crystal & case & theory & remark & result \\
\hline
α-aluminium oxide & vacancy–C complex (v$_{\mathrm{Al}}$–C$_{\mathrm{Al}}$), charge +1, spin 3/2, about C1 symmetry, nucleus: O with 4 Al at 1.85 to 2.07 Å, 2.44 Å from the atom with the most spin & DD-PBE0 on HSE06 geometries & a state with opposed spins is lower; the ground state is unsure; the sign means little, as η is near 1 & ¹⁷O quadrupole coupling constant 0.79 MHz \\
unsupported (110) nanosheet comprising 8 cationic layers of orthorhombic Pca21-HfO$_2$ & polar axis ∥ c, 1 O removed and 1 NH put in instead at each surface of a 36 Å² cell & r2SCAN+rVV10 & not checked against measurements & relative polar displacement (film center/bulk, along P$_{bulk}$) 97 %; size of the in-plane polar shift between the cation and anion sublattices in the middle of the film 0.279 Å; abs. OOP polar displacement, cations vs. anions, film center 0.000 Å \\